r2SCAN+U gives SrNdFeO4 [I4mm] an energy of formation of -2.9 eV per atom.